r2SCAN, from the elastic constants predicts that AgIn₃P₂Te₂ in P4̄m2 has a polycrystalline longitudinal sound velocity of 3.87 km s⁻¹, a S-wave velocity V_S of the polycrystalline aggregate of 1.96 km s⁻¹ and a Debye temperature θ_D calculated from elastic constants of 210 K.
r2SCAN, from the elastic constants gives ScGaO3 in C2/m a polycrystalline longitudinal sound velocity of 7.45 km s⁻¹, a S-wave velocity V_S of the polycrystalline aggregate of 3.92 km s⁻¹ and a Debye temperature θ_D calculated from elastic constants of 568 K.
In the lab, Zn2SiO4 (willemite, R-3) shows a Debye temperature of 815 K (298 K, calorimetric, effective value from room-temperature heat capacity). r2SCAN, from the elastic constants gives zinc silicate-III a polycrystalline longitudinal sound velocity of 5.71 km s⁻¹, a S-wave velocity V_S of the polycrystalline aggregate of 3.01 km s⁻¹ and a Debye temperature θ_D calculated from elastic constants of 431 K.
r2SCAN, from the elastic constants predicts that Na5BiO5 in C2/m has a polycrystalline longitudinal sound velocity of 5.30 km s⁻¹, a S-wave velocity V_S of the polycrystalline aggregate of 3.11 km s⁻¹ and a Debye temperature θ_D calculated from elastic constants of 425 K.
In experiments on GeO2 (amorphous), the transverse speed of sound is 2.21 km/s (290 K). In experiments on GeO2 (rutile, P42/mnm), the longitudinal speed of sound is 8.56 km/s (298 K). In experiments on GeO2 (tetragonal, P42/mnm), the Debye temperature is 870 K. r2SCAN, from the elastic constants predicts that α-PbO2-type germanium dioxide has a polycrystalline longitudinal sound velocity of 8.53 km s⁻¹, a S-wave velocity V_S of the polycrystalline aggregate of 4.84 km s⁻¹ and a Debye temperature θ_D calculated from elastic constants of 764 K.
r2SCAN, from the elastic constants predicts that La₂OS₂ in P2₁/c has a polycrystalline longitudinal sound velocity of 4.97 km s⁻¹, a S-wave velocity V_S of the polycrystalline aggregate of 2.63 km s⁻¹ and a Debye temperature θ_D calculated from elastic constants of 307 K.
r2SCAN, from the elastic constants gives LiAlS2 in I-42d a polycrystalline longitudinal sound velocity of 6.32 km s⁻¹, a S-wave velocity V_S of the polycrystalline aggregate of 3.45 km s⁻¹ and a Debye temperature θ_D calculated from elastic constants of 419 K.
r2SCAN+rVV10, from the elastic constants predicts that BeCdGe₂P₄ in I4̄ has a polycrystalline longitudinal sound velocity of 6.08 km s⁻¹, a S-wave velocity V_S of the polycrystalline aggregate of 3.53 km s⁻¹ and a Debye temperature θ_D calculated from elastic constants of 429 K.
r2SCAN+U, from the elastic constants gives BaNiO₆SrW in F4̄3m a polycrystalline longitudinal sound velocity of 5.93 km s⁻¹, a S-wave velocity V_S of the polycrystalline aggregate of 3.32 km s⁻¹ and a Debye temperature θ_D calculated from elastic constants of 470 K.
r2SCAN+U, from the elastic constants predicts that CaF₆Mn in R3̄ has a polycrystalline longitudinal sound velocity of 3.53 km s⁻¹, a S-wave velocity V_S of the polycrystalline aggregate of 2.38 km s⁻¹ and a Debye temperature θ_D calculated from elastic constants of 279 K.
r2SCAN+rVV10, from the elastic constants predicts that HgGa2GeAs4 in I-42m has a polycrystalline longitudinal sound velocity of 4.41 km s⁻¹, a S-wave velocity V_S of the polycrystalline aggregate of 2.50 km s⁻¹ and a Debye temperature θ_D calculated from elastic constants of 286 K.
r2SCAN, from the elastic constants gives Ca₂O₆SbSc in P2₁/c a polycrystalline longitudinal sound velocity of 7.87 km s⁻¹, a S-wave velocity V_S of the polycrystalline aggregate of 4.50 km s⁻¹ and a Debye temperature θ_D calculated from elastic constants of 647 K.